Calculated properties

- clean NiSi(010) (Pnma setting, b the shortest axis), C atom (in C8H13Pt; bonded to 3 H and Pt; C-Pt 2.06 Å) of reacted Pt(MeCp)Me3 (split into C8H13Pt (on Si) and CH3 (on Si)), coverage 0.89 × 10¹⁴ cm⁻²: r²SCAN ΔSCF on r²SCAN+rVV10 geometries (remark: its lab check passed, but had no case like this; the thin slab distorts; the surface is metastable, as it has a lower form; other products may be lower) core-level C 1s binding energy (from the Fermi level, calibrated to one measured line) 284.11 eV
- distorted, bare (100) slab of cubic TaN, C atom (bonded to H and 2 C, and to Ta of the surface; C-C 1.49 Å, C-surface Ta 2.32 Å) of intact adsorbed pyridine, coverage 0.65 × 10¹⁴ cm⁻²: r²SCAN ΔSCF on r²SCAN+rVV10 geometries (remark: its lab check passed, but had no case like this; the thin slab distorts; the surface is metastable, as it has a lower form; the slab is probably too thin, so it may be 0.4 eV off) core-level C 1s binding energy (from the Fermi level, calibrated to one measured line) 284.28 eV
- amorphous SiO2 with a surface OH density of 4.1 nm⁻², C atom (in C12H34N4Zr; bonded to 3 H and C; 1.3 Å above the adsorbate-free surface's top heavy atom; one of 3 alike) of reacted Zr(NEtMe)4 (turned into C12H34N4Zr (with H2 from the slab, on O)), coverage 0.69 × 10¹⁴ cm⁻²: PBEsol ΔSCF on r²SCAN+rVV10 geometries (remark: its lab check passed, but had no case like this; one small patch, and a learned potential made the glass; the surface is metastable, as it has a lower form; other products may be lower) core-level C 1s binding energy (from the vacuum level of the adsorbate-free surface, calibrated to one measured line) 290.56 eV
- adsorbate-free Mo(110), C atom (bonded to 3 H and C; C-C 1.50 Å) of intact adsorbed acetone, coverage 0.89 × 10¹⁴ cm⁻²: RPBE ΔSCF on r²SCAN+rVV10 geometries core-level C 1s binding energy (from the Fermi level, calibrated to one measured line) 284.68 eV